Simulation summary

Compound; System; Functional; Remark; Result
hydroxylated m-ZrO2(-111) surface (4.5 bridging OH/nm²); "MoCl5 adsorbed on a full inhibitor layer of aniline (bound by aniline + OH* → C6H6N* + H2O; 2.3 per nm²), 1.33 nm² cell, gas at 10 Pa"; transition-state theory on optB88-vdW//r2SCAN+rVV10; "not checked against measurements; with estimated vibrations"; log10 θ_eq of the intact molecule at 400 °C, neglecting reactions -0.3
amorphous InGaZnO4 surface with OH at an areal density of 6.9 nm⁻²; "O atom (bonded to 2 H, and to Ga of the surface; donating an H bond to O) of intact adsorbed H2O, coverage 0.86 per nm²"; PBEsol ΔSCF on r2SCAN+rVV10 geometries; "not checked against measurements; one small patch, and a learned potential made the glass; the surface is metastable, as it has a lower form"; ΔE_B(O 1s) relative to O bound to 2 H in H2O(g) -2.34 eV
Al_i in amorphous In2O3; charge +3, mean over cells' lowest sites; DFT (r2SCAN); a learned potential made the glass; "Bader charge of Al 2.57 e; total magnetic moment 0 Bohr magnetons"
HfO2, polar orthorhombic phase (Pca21); clamped to the polar phase's (101) plane at +2% biaxial strain, in its own lowest orientation; DFT-PBEsol; not checked against measurements; "shortest lattice parameter of the pseudocubic cell 5.051 Å; middle pseudocubic lattice parameter 5.118 Å; longest pseudocubic axis 5.238 Å"